Simulation summary

| compound | symmetry | system | theory | remark | result |
|---|---|---|---|---|---|
| LaAt$_3$ | - | substitutional iodine on the astatine site (IAt) (2-fold site) in a sheet, site fraction 1/24 | r2SCAN | - | electron affinity 3.57 eV |
| CaMg2CdSe4 | I4/mmm | - | r2SCAN | - | volume 22.8 Å³/atom |
| MnMoNbTa | F$\bar{4}$3m | neutral manganese-on-molybdenum antisite (MnMo), relative to the pure elements, supercell of 32 atoms | PET-OMat-S (machine-learned potential) | - | formation energy -0.15 eV |
| ReNb$_3$Se$_8$ | - | substitutional bismuth on the niobium site (BiNb) (site 3 of 3) in a sheet, site fraction 1/9 | PBEsol | - | density of states within about 0.4 eV of the Fermi level 0.368 states/eV per atom; spin polarisation near the Fermi level -2.32 %; net spin moment of the cell 0.795 μB; largest spin moment on one atom 0.151 μB |
| CoHfSi | P4/nmm | - | HSE06 | doubtful: it includes the strain energy of another functional's geometry | formation energy -0.70 eV/atom |
| Al$_2$ScSi | P4/mmm | substitutional nickel on the aluminum site (NiAl), site fraction 1/16 | optPBE-vdW | doubtful: it includes the strain energy of another functional's geometry | substitution energy -0.65 eV |
| ScYO$_2$ | R$\bar{3}$m | neutral oxygen interstitial (O$_\text{i}$), supercell size: 28 atoms | r2SCAN+rVV10 | - | net spin moment of the cell 0.074 μB; largest spin moment on one atom 0.021 μB |
| MgNi6Ga8 | R-3 | - | r2SCAN | - | density of states within about 0.4 eV of the Fermi level 0.317 states/eV per atom |